Calculated properties

According to PBEsol, PtRuTiHfSb2 (space group Cc) (+2.4% uniaxial deformation along [010]) has a volume of 20 A^3/atom.

According to r2SCAN, Ga3AgBa (space group I4mm) ((001) plane strained biaxially by +1.6%) has a volume of 23 A^3/atom.

At the SevenNet-l3i5 (machine-learned potential) level, TaCuAg2Te4 (space group P-42m) shows a volume of 33 A^3/atom.

At the PET-OMat-S (machine-learned potential) level, PbRb2Cl6 (space group P-3m1) shows an elastic modulus C11 of 20.79 GPa, an elastic modulus C12 of 7.20 GPa, an elastic modulus C13 of 1.04 GPa, an elastic modulus C33 of 6.11 GPa and an elastic modulus C44 of -0.84 GPa.

At the GFN1-xTB (tight binding) level, 2H-WSe2 ([11-20]–[0001] shear strain: +3.6%) shows an E(ε) − E(0) of 1.238 meV per atom and a τ of 0.550 GPa.

According to r2SCAN, SnSi3 (space group Cm) (+3% biaxial strain in the (001) plane, other dimensions held) (remark: without LO-TO splitting) has an ω_max(Γ) of 453 cm-1.

According to HSE06, TaScO4 (space group C2/m) has a mass per unit volume of 5.889 g/cm^3, an avg. NN distance r_NN of 1.931 Å, a lattice parameter along the a axis of 12.88 Å, a b-axis lattice constant of 3.896 Å, a c of 6.817 Å and a ∠(a, c) of the conventional cell of 107.2 deg.

According to MACE-MPA-0 (machine-learned potential), AgTiF6 (space group P-1) ((001) plane strained biaxially by +1.5%) has a wavenumber of the lowest-lying optical phonon at the Brillouin zone centre (negative if imaginary) of 37.85 cm-1.

According to PBEsol+D3(BJ), Au3SF2 (space group Immm) (+1.6% uniaxial deformation along [100]) has a computed band gap of 0.0 eV.

According to r2SCAN+rVV10+SOC, PtSn2SSe5 (space group P3m1) has a m_h* (harmonic average over directions) of 1.182 m₀.

At the rSCAN level, Li7O2Cl3 (space group I4/mmm) (external pressure of 3 GPa) shows a computed minimum vertical band gap of 6.041 eV.

At the PET-OMat-S (machine-learned potential) level, Lu2SiSe (space group P4/mmm) shows a G_H of 37.07 GPa, a Hill-averaged Young's modulus of 95.58 GPa, an elastic modulus C11 of 108.7 GPa, an elastic modulus C12 of 89.98 GPa, an elastic modulus C13 of 22.11 GPa and an elastic modulus C33 of 194.9 GPa.